MACE-MPA-0 (machine-learned potential) run on Sn₅SeTe₄ [I4/mmm, #139] finished: ΔEf = -0.32 eV per atom
DFT-PBE run on C₃Si [R3m, #160] finished: ΔEf = 0.42 eV per atom
DFT-PBE run on Sn₂Pb₂SeTe₃ [P4/mmm, #123] finished: ΔEf = -0.36 eV per atom
PBE+U run on MnSrNaO₃ [Cmce, #64] finished: ΔEf = -2.21 eV per atom
DFT (LDA) run on chalcopyrite InAgS₂ finished: ΔEf = -0.55 eV per atom
DFT (r2SCAN) run on antiperovskite GaMn₃C, ferromagnetic (remark: doubtful: it includes the strain energy of another functional's geometry) finished: ΔEf = -0.04 eV per atom
MACE-MPA-0 (machine-learned potential) run on GdLa₃O₆ [P3m1, #156] finished: ΔEf = -3.59 eV per atom
DFT (r2SCAN) run on MgHg3O4 [Pm] finished: ΔEf = -0.88 eV per atom
MACE-MPA-0 (machine-learned potential) run on CuCoTi₆ [P-6m2, #187] finished: ΔEf = -0.03 eV per atom
MACE-MPA-0+D3(BJ) (machine-learned potential) run on cubic SnBaO₃, optimization started from an orthorhombic Pmmm cell finished: ΔEf = -2.46 eV per atom
PET-MAD-S 1.6 (machine-learned potential) run on Pb₂RbTlI₆ [P4/mmm, #123] finished: ΔEf = -1.00 eV per atom
DFT (LDA) run on Fe5Cu3 [I4/mmm] (remark: doubtful: it includes the strain energy of another functional's geometry) finished: ΔEf = 0.19 eV per atom
DFT-PBEsol run on Hf₃Si₄C₃Ge₄ [R3m, #160] (remark: doubtful: it includes the strain energy of another functional's geometry) finished: ΔEf = 0.18 eV per atom
DFT-PBEsol run on CdC₂Se₂ [Pc, #7] finished: ΔEf = 0.86 eV per atom
DFT (r2SCAN) run on TaSTe [P-6m2, #187] (remark: doubtful: it includes the strain energy of another functional's geometry) finished: ΔEf = -0.72 eV per atom
DFT-PBEsol run on spinel Cr₂CdSe₄ [Fd-3m, #227] finished: ΔEf = -0.50 eV per atom
DFT-PBEsol run on Ga₂CuAgO₄ [P-6m2, #187] finished: ΔEf = -1.34 eV per atom
DFT (r2SCAN) run on ZnCdO₂ [P-6m2, #187] (remark: doubtful: it includes the strain energy of another functional's geometry) finished: ΔEf = -1.27 eV per atom
MACE-MPA-0 (machine-learned potential) run on Sr₂PNbTe₆ [P-3m1, #164] finished: ΔEf = -0.61 eV per atom
DFT-PBEsol run on hP12-WB₂ finished: ΔEf = -0.38 eV per atom
SevenNet-0 (machine-learned potential) run on Ru₂HfN₃ [P-3m1, #164] (remark: doubtful: it relaxed to a cell whose proportions differ from the given one's by over 8%) finished: ΔEf = -0.25 eV per atom
PET-OMat-S (machine-learned potential) run on Ni₂YP₂ [I4/mmm, #139] finished: ΔEf = -1.03 eV per atom
PET-OMAD-S (machine-learned potential) run on VNbN2 [Pmm2] finished: ΔEf = -1.31 eV per atom
AM05 run on Al₃HgLa [I4mm, #107] finished: ΔEf = -0.48 eV per atom
SevenNet-0 (machine-learned potential) run on Cr₂VN₃ [P-6m2, #187] finished: ΔEf = -0.68 eV per atom
DFT (r2SCAN) run on HfSnO4 [P21/c] (remark: doubtful: it includes the strain energy of another functional's geometry) finished: ΔEf = -2.87 eV per atom
SCAN run on TiVSi2 [Pmmm] (remark: doubtful: it includes the strain energy of another functional's geometry) finished: ΔEf = -0.40 eV per atom
SevenNet-0 (machine-learned potential) run on TlAgCs₂Cl₆ [P4/mmm, #123] finished: ΔEf = -1.29 eV per atom
DFT-PBE run on Al₇Fe₄Y₃ [Immm, #71] finished: ΔEf = -0.34 eV per atom
DFT (LDA) run on Zr3CN2 [C2/m], C2/m order with 50% unlike pairs (remark: doubtful: it includes the strain energy of another functional's geometry) finished: ΔEf = -1.79 eV per atom
LAK run on Sn₆SSe₂Te₃ [C2, #5] (remark: doubtful: it includes the strain energy of another functional's geometry) finished: ΔEf = -0.23 eV per atom
DFT (r2SCAN) run on AlB2As3 [P3m1] (remark: doubtful: it includes the strain energy of another functional's geometry) finished: ΔEf = 0.22 eV per atom